Simulation summary

1. BaNi2GeIn (I4mm): DFT (PBE) energy of formation -0.3 eV/atom
2. Ga3PAs2 (#31): PET-OMAD-S (machine-learned potential) energy of formation -0.3 eV/atom